Q: What does SCAN+rVV10 give for A15 V₃Au?
A: The mean density of states in a window of roughly ±0.4 eV centred on E_F is 1.327 states/eV per atom.

Q: What does LDA give for Ti4Bi2Sb5As (Amm2)?
A: The mean density of states in a window of roughly ±0.4 eV centred on E_F is 0.477 states/eV per atom.

Q: What does mBEEF give for Nb₃Al₃Si₂C₄ (#164)?
A: The mean density of states in a window of roughly ±0.4 eV centred on E_F is 0.302 states/eV per atom.

Task: estimate the LDA result for face-centered cubic Pt.
Answer: mean density of states in a window of roughly ±0.4 eV centred on E_F 1.484 states/eV per atom

Task: estimate the r2SCAN result for Ni3Au3Ag2 (Fmm2) (remark: doubtful).
Answer: mean density of states in a window of roughly ±0.4 eV centred on E_F 0.768 states/eV per atom, spin polarization ratio near the Fermi energy -56.63 %, polycrystalline shear modulus in the Voigt-Reuss-Hill approximation 33.27 GPa, Young's modulus (Voigt–Reuss–Hill average) 92.87 GPa, Γ-point frequency of the computational cell's topmost phonon branch 213.1 cm⁻¹ and maximum local spin moment 0.619 Bohr magnetons

Task: estimate the HISS result for TaNb₂Au₆In₃ (#65).
Answer: mean density of states in a window of roughly ±0.4 eV centred on E_F 0.317 states/eV per atom

Q: What does r2SCAN give for ZrRu₆P₄ (#187)?
A: The mean density of states in a window of roughly ±0.4 eV centred on E_F is 0.354 states/eV per atom.

Q: What does LDA give for Ga₄BiSb₃ (#215)?
A: The mean density of states in a window of roughly ±0.4 eV centred on E_F is 0.050 states/eV per atom and the mixing energy relative to GaSb and GaBi in the F-43m structure is 4.868 meV atom⁻¹.